First-principles data

Q: What does rev-vdW-DF2 give for a freestanding sheet of orthorhombic VS₂ (#64) (3 layers)?
A: The workfunction is 6.21 eV.

Q: What does N12 give for the (010) surface of Ca6IrAg5 (Cmmm) (7.6 Å film)?
A: The workfunction is 2.82 eV.

Q: What does PBEsol give for the tetragonal Hf₂NiAg₃(110) surface (#99) (9.7 Å film)?
A: The workfunction is 4.48 eV.

Task: estimate the BEEF-vdW result for the tetragonal Ni₂AgCuIn₈(110) surface (#89) (4.6 Å film).
Answer: workfunction 4.32 eV